DFT results

Q: What does RPBE give for tungsten interfacial diffusion at the coincidence-lattice interface of Rh(111) against Al-terminated Al2O3(0001) in its α phase (matched at 3:1 surface cells, rotated by 30°, Al2O3 strained by -2.2% and -2.2%) (remark: the same calculation in r2SCAN missed its lab check; an idealized interface; the cell's two interfaces act on each other across the thin layer)?
A: The migration energy of the W–vacancy pair on Rh sites along [-101] is 2.14 eV and the migration energy of the W–vacancy pair on Rh sites along [1-21] is 2.14 eV.